[r2SCAN with HSE06 band edges] CuNbO3 (C2/m), interstitial O: classical energy barrier to non-radiative electron capture by the defect in charge state -1 = 0.22 eV
[r2SCAN with HSE06 band edges] tetragonal BaTiO3, native Ti interstitial (remark: further charges may be stable; By its imaginary polar vibration the perfect crystal would distort at 0 K, and these numbers are for the undistorted form): classical nonradiative hole-trapping barrier (defect charge +3 before capture) = 0.74 eV
[r2SCAN with HSE06 band edges] alpha-Zn2V2O7, Pm substitutional on Zn (remark: further charges may be stable): classical nonradiative hole-trapping barrier (defect charge 0 before capture) = 1.53 eV
[r2SCAN with HSE06 band edges] Ag2VO2(AsO4) (P-1), Mo on V's site (remark: further charges may be stable): classical nonradiative hole-trapping barrier (defect charge 0 before capture) = 0.77 eV
[r2SCAN with HSE06 band edges] CaGeO3 wollastonite (P-1), Sb on Ge's site, site 2i at 0.23 0.11 0.32: classical nonradiative hole-trapping barrier (defect charge 0 before capture) = 0.31 eV
[r2SCAN with HSE06 band edges] Sr2TiO(PO4)2 (Cc), Nb on Ti's site (remark: further charges may be stable): classical nonradiative hole-trapping barrier (defect charge 0 before capture) = 2.61 eV
[r2SCAN with HSE06 band edges] BaSiO3 (R-3m), interstitial Si (remark: further charges may be stable): classical energy barrier to non-radiative electron capture by the defect in charge state +4 = 0.19 eV
[r2SCAN with HSE06 band edges] TiSn2O4 (No. 135), native Ti interstitial: classical nonradiative hole-trapping barrier (defect charge +3 before capture) = 0.25 eV
[DD-RSH-CAM] ZnInGaO4 (No. 160), Ti substitutional on Zn (remark: further charges may be stable): classical nonradiative hole-trapping barrier (defect charge +1 before capture) = 1.25 eV, luminescence peak if a centre of charge +1 captures a hole radiatively = 2.67 eV
[r2SCAN with HSE06 band edges] Ti3Sn7O20 (No. 65), Nb substitutional on Ti, site 4l at 0 0.5 0.3 (remark: further charges may be stable): classical nonradiative hole-trapping barrier (defect charge 0 before capture) = 1.86 eV
[r2SCAN with HSE06 band edges] Rb2WO4 (No. 12), F substitutional on O, site 4i at 0.41 0 0.65: classical nonradiative hole-trapping barrier (defect charge 0 before capture) = 0.86 eV
[r2SCAN+rVV10 with HSE06 band edges] Hg(NO3)(OH) (No. 14), Li substitutional on Hg: classical energy barrier to non-radiative electron capture by the defect in charge state 0 = 0.26 eV